r2SCAN + T-matrix and Boltzmann transport predicts that interstitial Fe in zinc-blende GeSi (F-43m) (ordered model, charge +1, 3 unpaired electrons, no free-carrier scattering) (remark: this method missed its lab check on dopants that give free carriers; leaves out scattering by the defect's spin or reorientation; rough, as its electronic state depends on the k-points; the real, disordered material conducts heat much less well) has a defect density required to reduce the lattice thermal conductivity by 10% at 300 K of 3.7e+18 per cm³ and a defect density required to reduce the lattice thermal conductivity by 50% at 300 K of 6.6e+19 per cm³.
r2SCAN + T-matrix and Boltzmann transport predicts that an As dopant on an O site in corundum (Al<sub>2</sub>O<sub>3</sub>) (charge q = 0, spin moment 1 μ<sub>B</sub>, orientationally averaged) (remark: this method missed its lab check; leaves out scattering by the defect's spin or reorientation) has a defect density required to reduce the lattice thermal conductivity by 10% at 300 K of 1.5e+19 per cm³ and a defect density required to reduce the lattice thermal conductivity by 50% at 300 K of 2.4e+20 per cm³.